La2Ag2Ge3O10 in #139 by PBE+U -> computed energy gap 0.33 eV
AlBNAs in #160 by PBEsol -> computed energy gap 0.15 eV
Nb-Mo-Co compound Nb3Mo3Co7 in #160, -1% axial strain in the [0001] direction by PBEsol -> computed energy gap 0.00 eV
SnPtSe4 (tin platinum selenide), atomically thin sheet by LDA -> computed energy gap 0.75 eV